Simulation summary

Crystal  Symmetry  System  Functional  Remark  Resonant phonon-scattering frequency [THz]
4H-silicon carbide  -  titanium-for-carbon substitution, 4H polytype, hexagonal C site, charge state +2, Ti relaxed off-center, resembling a vacancy-interstitial pair  HSE06 (partly with r²SCAN force constants) + T-matrix  not checked against measurements; the defect's scattering is probably a little low; a weak resonance can come from the cell's size; from a small supercell, whose images affect the defect strongly  4.9
C  Fd-3m  Co on C's site, charge +1  HSE06 (partly with r²SCAN force constants) + T-matrix  not checked against measurements; from a small supercell, whose images affect the defect strongly  7.8
alpha-alumina  -  iron-for-aluminum substitution, neutral charge state, spin magnetic moment 5 μB  PBEsol (partly with r²SCAN force constants) + T-matrix  not checked against measurements; leaves out scattering by the defect's spin or reorientation  5.6
wurtzite BeO  P63mc  B on Be's site, charge -1, B relaxed off the site  r²SCAN + T-matrix  not checked against measurements; the defect's scattering is probably a little low; a weak resonance can come from the cell's size  4.8